We ran transition-state theory on r²SCAN+rVV10 on the reaction O-H* + HfCl4 → O-HfCl3* + HCl at a full inhibitor layer of 1,2,4-triazole (bound by triazole + OH* → C2H2N3* + H2O; 4.2 per nm²), less one molecule per cell, on non-crystalline HfO$_{2}$ with 6.7 surface OH groups per square nanometer (in-plane cell area 1.19 nm², pressure of the gas 10 Pa) (remark: not checked against measurements; an unconfirmed saddle; one patch of a glass that a learned potential made; other bonds change too; with estimated vibrations) and found that its log10(r$_{net}$ / s⁻¹) per site at 150 °C, competing reactions neglected is -1.2, its log10(r$_{net}$ / s⁻¹) per site at 250 °C, competing reactions neglected is 1.2 and its log10(r$_{net}$ / s⁻¹) per site at 350 °C, competing reactions neglected is 1.1.
We ran transition-state theory on r²SCAN+rVV10 (no better than guessing on published processes) on the initial uptake of Si(NCO)4 with no inhibitor on Ru(0001) (clean) vs. a-SiO$_{2}$ (4.1 OH nm⁻²) (precursor supplied at 10 Pa) (remark: this method missed its lab check on sticking probabilities; first steps on ideal surfaces, not a film's selectivity; one patch of a glass that a learned potential made; the reference surface relaxed to a lower form; the slab has a lower form; this approach missed its lab check on selectivity; uptake on Ru(0001) may be too high) and found that its log10 of the Ru(0001)/SiO$_{2}$ uptake rate ratio at 150 °C is 9.9, its log10 of the Ru(0001)/SiO$_{2}$ uptake rate ratio at 250 °C is 9.5 and its log10 of the Ru(0001)/SiO$_{2}$ uptake rate ratio at 350 °C is 9.2.
When the reaction MoCl5 → MoCl4* + Cl* at a full inhibitor layer of pyridine (bound by pyridine → C5H4N* + ½ H2; 4.5 per nm²) on TiN (100), bare (in-plane cell area 1.78 nm², pressure of the gas 10 Pa) is calculated with transition-state theory on optB88-vdW//r²SCAN+rVV10 (remark: not checked against measurements; each molecule is taken to wait as the bound ion; from a constrained structure, not a true saddle; its electronic state is in doubt; the adsorbed precursor is ionized, so this holds only at about one per cell; the top may be a constrained point on the way into the layer; with estimated vibrations), the Arrhenius activation energy referenced to the adsorbed state at 400 °C is 0.58 eV.
We ran RPBE//r²SCAN+rVV10 on H2 adsorbed on a full inhibitor layer of (diethylamino)trimethylsilane (bound by SiMe3(NEt2) → C4H10N* + SiC3H9*; 1.3 per nm²) on clean molybdenum (110) surface (slab cell with a surface area of 1.54 nm²) (remark: r2SCAN+rVV10 missed its lab check on layers' densities and losses) and found that its molecular ΔE$_{ads}$ (negative for binding) is 0.18 eV.
We ran transition-state theory on optB88-vdW//r²SCAN+rVV10 on trichloro(cyclopentadienyl)hafnium adsorbed on a full inhibitor layer of aniline (bound by aniline → C6H6N* + ½ H2; 2.7 per nm²), less one molecule per cell, on clean tungsten (110) surface (in-plane cell area 1.48 nm², pressure of the gas 10 Pa) (remark: not checked against measurements; with estimated vibrations) and found that its common logarithm of the fraction of sites occupied by the intact molecule at equilibrium at 250 °C, disregarding reactions is -0.8.
We ran transition-state theory on r²SCAN+rVV10 on the reaction Hf(NMe2)4 → Hf(NMe2)3* + NMe2* (Hf(NMe2)4 = tetrakis(dimethylamido)hafnium) at a full inhibitor layer of butanal (bound by butanal → C4H7O* + ½ H2; 6.1 per nm²), less one molecule per cell, on clean cobalt (0001) surface (in-plane cell area 1.47 nm², pressure of the gas 10 Pa) (remark: not checked against measurements; a structure isn't fully relaxed; from a constrained structure, not a true saddle; the final products' energy is unknown; the reference layer relaxed to a lower form; with estimated vibrations) and found that its log10(r$_{net}$ / s⁻¹) per site at 150 °C, competing reactions neglected is -49.0, its log10(r$_{net}$ / s⁻¹) per site at 250 °C, competing reactions neglected is -40.7 and its log10(r$_{net}$ / s⁻¹) per site at 350 °C, competing reactions neglected is -35.0.
When tris(acetylacetonato)ruthenium adsorbed on a full inhibitor layer of (dimethylamino)trimethylsilane (bound by SiMe3(NMe2) → SiC5H14N* + ½ H2; 1.9 per nm²) on clean ruthenium (0001) surface (slab cell with a surface area of 1.57 nm²) is calculated with r²SCAN+rVV10 (remark: not checked against measurements), the molecular ΔE$_{ads}$ (negative for binding) is -0.91 eV.
When (1-ethyl-1,4-cyclohexadiene)(ethylbenzene)ruthenium adsorbed on amorphous Al$_{2}$O$_{3}$ bearing 7.2 fluorine atoms per square nanometer (slab cell with a surface area of 1.11 nm²) is calculated with HSE06-D3(BJ)//r²SCAN+rVV10 (remark: not checked against measurements; one patch of a glass that a learned potential made; the slab has a lower form), the molecular ΔE$_{ads}$ (negative for binding) is -1.57 eV.
We ran transition-state theory on optB88-vdW//r²SCAN+rVV10 on the reaction C4H12NOSi* + H* → C4H13NOSi at a full inhibitor layer of bis(dimethylamino)dimethylsilane (bound by SiMe2(NMe2)2 + H* → SiC4H12N* + C2H7N; 1.9 per nm²) on disordered RuO2 layer on Ru(0001), with 3.8 OH per nm² (a model of ruthenium's native oxide) (1.57 nm² cell) (remark: r2SCAN+rVV10 missed its lab check on layers' densities and losses; its electronic state is in doubt; one patch of a glass that a learned potential made; the loss may only thin the layer) and found that its log10(r$_{net}$ / s⁻¹) per site at 150 °C, competing reactions neglected is -4.0, its log10(r$_{net}$ / s⁻¹) per site at 250 °C, competing reactions neglected is 0.6, its log10(r$_{net}$ / s⁻¹) per site at 350 °C, competing reactions neglected is 3.7 and its log10(r$_{net}$ / s⁻¹) per site at 450 °C, competing reactions neglected is 5.9.
We ran r²SCAN+rVV10 on the reaction O-H* + Ru(EtCp)2 → O-Ru(EtCp)* + EtCpH (Ru(EtCp)2 = bis(ethylcyclopentadienyl)ruthenium) at a full inhibitor layer of (tert-butyl)(dimethylamino)dimethylsilane (bound by SiMe2(tBu)(NMe2) + H* → SiC6H15* + C2H7N; 2.1 per nm²), less one molecule per cell, on non-crystalline SiO$_{2}$ with 4.1 surface OH groups per square nanometer (slab cell with a surface area of 1.45 nm²) (remark: not checked against measurements; a higher saddle may lie on the way; an unconfirmed saddle; one patch of a glass that a learned potential made; the slab has a lower form) and found that its saddle-point energy relative to the isolated reactants is 1.50 eV and its E$_{a}$ from the adsorbed state is 2.40 eV.
When H2 adsorbed on Cu2O(100) with 5.6 bridging OH per nm² (a model of copper's native oxide), carrying the product of O-H* + RuCpEt(CO)2 → O-RuEt(CO)2* + CpH (1.43 nm² cell, gas at 10 Pa) is calculated with transition-state theory on rev-vdW-DF2//r²SCAN+rVV10 (remark: not checked against measurements; the precursor's own reaction is doubtful), the common logarithm of the fraction of sites occupied by the intact molecule at equilibrium at 250 °C, disregarding reactions is -7.8.
When MoCl5 adsorbed on a full inhibitor layer of butanethiol (bound by BuSH → C4H9S* + ½ H2; 6.5 per nm²), less one molecule per cell, on NiAl (110), bare (slab cell with a surface area of 0.92 nm²) is calculated with transition-state theory on optB88-vdW//r²SCAN+rVV10 (remark: not checked against measurements; each molecule is taken to wait as the bound ion; the adsorbed precursor is ionized, so this holds only at about one per cell; the reference layer relaxed to a lower form; with estimated vibrations), the Arrhenius E$_{des}$ for intact molecular desorption at 400 °C is 1.46 eV, the log10(k$_{des}$/s⁻¹) for molecular desorption at 250 °C is 2.7, the log10(k$_{des}$/s⁻¹) for molecular desorption at 400 °C is 5.9 and the log10(k$_{des}$/s⁻¹) for molecular desorption at 550 °C is 7.9.
We ran transition-state theory on rev-vdW-DF2//r²SCAN+rVV10 on the reaction HfCl4 → HfCl3* + Cl* at a full inhibitor layer of (dimethylamino)trimethylsilane (bound by SiMe3(NMe2) → SiC5H14N* + H*; 2.7 per nm²) on bare CoSi2(111), ending in a Si-Co-Si trilayer (1.10 nm² cell, gas at 10 Pa) (remark: not checked against measurements; a surface atom is drawn up, over an unknown barrier; from a constrained structure, not a true saddle; the top may be a constrained point on the way into the layer; with estimated vibrations) and found that its Arrhenius activation energy referenced to the adsorbed state at 250 °C is 1.78 eV, its common logarithm of the forward reaction rate coefficient (per second, from the adsorbed state) at 250 °C is -5.1, its log10 of the rate constant of the reverse reaction in s⁻¹ at 250 °C is 2.3 and its log10 of the site-normalised forward rate (s⁻¹) at 250 °C, reverse step neglected is -15.4.
When the reaction Mo(C6H6)2 → C12H11Mo* + H* (by C-H scission) on w-CoO(0001) with a bridging OH density of 5.7 × 10¹⁴ cm⁻² (Co native oxide model) (in-plane cell area 1.40 nm², pressure of the gas 10 Pa) is calculated with transition-state theory on rev-vdW-DF2//r²SCAN+rVV10 (remark: this method missed its lab check on sticking probabilities; a lower path may exist; this method nearly closes the oxide's gap; with estimated vibrations), the common logarithm of the forward reaction rate coefficient (per second, from the adsorbed state) at 250 °C is -1.5.
We ran transition-state theory on optB88-vdW//r²SCAN+rVV10 on the reaction [C4H9O3P]H* + Ru(EtCp)2 → [C4H9O3P]Ru(EtCp)* + EtCpH (Ru(EtCp)2 = bis(ethylcyclopentadienyl)ruthenium) at a full inhibitor layer of butylphosphonic acid (bound by BuPO3H2 + OH* → PC4H10O3* + H2O; 3.4 per nm²), less one molecule per cell, on amorphous MoO3 with 4.1 OH per nm² (a model of molybdenum's native oxide) (1.46 nm² cell, gas at 10 Pa) (remark: not checked against measurements; may be too low, as electrons probably enter the slab's coarsely sampled conduction band; one patch of a glass that a learned potential made; the reference layer relaxed to a lower form; with estimated vibrations) and found that its −k$_{B}$ d ln k$_{des}$/d(1/T) of the gaseous product at 250 °C is 1.70 eV and its log10 k in s⁻¹ for the product desorption step at 250 °C is 2.3.
We ran transition-state theory on rev-vdW-DF2//r²SCAN+rVV10 on the reaction Si-H* + MoF6 → Si-F* + MoHF5 on dimerized (100) face of Si$_{0.5}$Ge$_{0.5}$ (2×1 reconstruction, every dimer atom singly H-terminated) (in-plane cell area 1.22 nm², pressure of the gas 10 Pa) (remark: this method missed its lab check on sticking probabilities; one random arrangement of the alloy; the path was followed in a higher electronic state) and found that its log10 of the rate constant of the reverse reaction in s⁻¹ at 250 °C is 8.8 and its base-10 logarithm of the reactive sticking coefficient, 250 °C is -8.0.
When the reaction Mo(NMe2)2(NMe2·H)* + H2 → MoH(NMe2)(NMe2·H)* + HNMe2 on amorphous Ta2O5 with 4.7 OH per nm², carrying the product of O-H* + Mo(NMe2)4 → O-Mo(NMe2)3* + HNMe2 (with further changes of bonds) (slab cell with a surface area of 1.27 nm²) is calculated with optB88-vdW//r²SCAN+rVV10 (remark: not checked against measurements; one patch of a glass that a learned potential made; the precursor's own reaction is doubtful; the slab has a lower form), the E$_{a}$ from the adsorbed state is 1.05 eV, the saddle-point energy relative to the isolated reactants is 0.87 eV, the final-state energy with products adsorbed, relative to reactants at infinite separation is 0.00 eV, the energy of the separated products relative to the separated reactants is 0.85 eV and the ΔE$_{des}$ (gaseous product) is 0.84 eV.
We ran RPBE//r²SCAN+rVV10 on the reaction Hf(NMe2)4 → Hf(NMe2)3* + NMe2* (Hf(NMe2)4 = tetrakis(dimethylamido)hafnium) on bare Rh(111) (0.99 nm² cell) (remark: not checked against measurements; its electronic state is in doubt; r2SCAN+rVV10's magnetism here may be an artefact) and found that its final-state energy with products adsorbed, relative to reactants at infinite separation is 1.03 eV.
We ran transition-state theory on optB88-vdW//r²SCAN+rVV10 on the reaction [C6H12BO2]* + HfCl4 → Cl* + [C6H12BO2]HfCl3* at a full inhibitor layer of pinacolborane (bound by HBpin → BC6H12O2* + ½ H2; 2.7 per nm²) on clean copper (111) surface (in-plane cell area 1.48 nm², pressure of the gas 10 Pa) (remark: not checked against measurements; from a constrained structure, not a true saddle; the top may be a constrained point on the way into the layer; with estimated vibrations) and found that its Arrhenius activation energy referenced to the adsorbed state at 250 °C is 1.90 eV, its common logarithm of the forward reaction rate coefficient (per second, from the adsorbed state) at 250 °C is -5.2, its log10 of the rate constant of the reverse reaction in s⁻¹ at 250 °C is 4.6 and its log10 of the site-normalised forward rate (s⁻¹) at 250 °C, reverse step neglected is -14.3.
When the reaction Ru(EtCp)(dmpd) → C14H19Ru* + H* (by C-H scission; Ru(EtCp)(dmpd) = (2,4-dimethylpentadienyl)(ethylcyclopentadienyl)ruthenium) on clean C54-TiSi$_{2}$(001) (slab cell with a surface area of 1.57 nm²) is calculated with r²SCAN+rVV10 (remark: the slab has a lower form), the Bader net atomic charge of the reacting Ti at the saddle point is 1.38 e, the Bader net atomic charge of the reacting Si at the saddle point is -0.49 e, the Bader net atomic charge of the reacting C at the saddle point is -0.43 e and the Bader net atomic charge of the reacting H at the saddle point is -0.07 e.
When HfCl4 adsorbed on a full inhibitor layer of butanal (bound by butanal → C4H7O* + ½ H2; 5.4 per nm²) on bare Pt(111) (1.67 nm² cell, gas at 10 Pa) is calculated with transition-state theory on r²SCAN+rVV10 (remark: not checked against measurements; the adsorbed precursor has a lower state, perhaps behind a barrier; the reference layer relaxed to a lower form; with estimated vibrations), the common logarithm of the fraction of sites occupied by the intact molecule at equilibrium at 250 °C, disregarding reactions is -9.6.
We ran transition-state theory on r²SCAN+rVV10 on Mo(CO)6 adsorbed on OH-terminated wurtzite ZnO(0001) with a bridging hydroxyl density of 5.6 nm⁻² (slab cell with a surface area of 1.08 nm²) (remark: not checked against measurements; the polar slab has an unscreened field) and found that its Arrhenius E$_{des}$ for intact molecular desorption at 250 °C is 0.48 eV, its log10(A$_{des}$ / s⁻¹) for molecular desorption at 250 °C is 16.9, its log10(k$_{des}$/s⁻¹) for molecular desorption at 150 °C is 11.2, its log10(k$_{des}$/s⁻¹) for molecular desorption at 250 °C is 12.3 and its log10(k$_{des}$/s⁻¹) for molecular desorption at 350 °C is 13.0.
When (cyclopentadienyl)tris(dimethylamido)hafnium adsorbed on Si(100)-(2×1) with one Si–OH and one Si–H per dimer and all Si–OH sites along the same edge of the row (in-plane cell area 1.18 nm², pressure of the gas 10 Pa) is calculated with transition-state theory on rev-vdW-DF2//r²SCAN+rVV10 (remark: not checked against measurements), the common logarithm of the fraction of sites occupied by the intact molecule at equilibrium at 250 °C, disregarding reactions is -9.0.
When bis(ethylbenzene)molybdenum adsorbed on pristine cubic TaN(100), distorted (slab cell with a surface area of 1.54 nm²) is calculated with r²SCAN+rVV10 (remark: a structure isn't fully relaxed; the adsorbed molecule has a nearly broken bond; the ideal slab's distortion is peculiar to this cell), the shortest adsorbate–surface C–Ta distance (C of the adsorbate, Ta of the surface) is 2.19 angstrom, the shortest adsorbate–surface Mo–N distance (Mo of the adsorbate, N of the surface) is 2.15 angstrom, the shortest adsorbate–surface H–Ta distance (H of the adsorbate, Ta of the surface) is 1.98 angstrom, the maximum relative elongation of the molecule's Mo–C bonds on adsorption is 70 % and the sum of the Bader net atomic charges over the adsorbed molecule is -0.86 e.